Computed values

| Compound | Symmetry | Case | Functional | Remark | Result |
|---|---|---|---|---|---|
| Sc2ZrZnCu2Al3 | Amm2, #38 | - | DFT (PBEsol) | doubtful: the average over energy may be far from the value at the Fermi level itself, and can even change the other way | density of states within about 0.2 eV of the Fermi level 0.580 states/eV per atom |
| columbium (Nb) | Fddd, #70 | (010) biaxial strain, ε = +1.5% | MGGAC | - | density of states within about 0.2 eV of the Fermi level 1.051 states/eV per atom; mean Fermi velocity 5.661 10⁵ m/s |
| Zr2AlC MAX phase | P63/mmc, #194 | - | DFT-LDA | - | density of states within about 0.2 eV of the Fermi level 0.346 states/eV per atom |
| CaRhN | P42/mmc, #131 | - | HISS | - | density of states within about 0.2 eV of the Fermi level 0.264 states/eV per atom; shear modulus (Hill average) 57.32 GPa; Young's modulus (Hill average) 147.2 GPa; elastic constant C11 403.7 GPa; elastic constant C12 57.92 GPa; elastic constant C13 63.18 GPa |